Compound; Symmetry; Case; Theory; Remark; Result
bixbyite In2O3; Ia-3; vacant O lattice site, q = +2, defect density 1×10²⁰ cm⁻³, RTA at 300 K, without phonon-carrier scattering; HSE06 (partly with r2SCAN force constants) + T-matrix and Boltzmann transport; "the same calculation in r2SCAN missed its lab check on dopants that give free carriers; the defect's scattering is probably a little low; the change in the bonds probably reaches beyond the atoms calculated; a lower structure may have been missed; this charge state may not be the stable one"; "phonon frequency (below which 50% of the heat is carried) 1.4 THz; phonon mean free path (below which 50% of the heat is carried) 110 nm"
the gas-phase dissociation PtOF2⁺ → PtOF + F⁺; -; -; ωB97M-V//ωB97X-D3(BJ); "not checked against measurements; a ground state's spin is unsure"; dissociation energy at 0 K 8.95 eV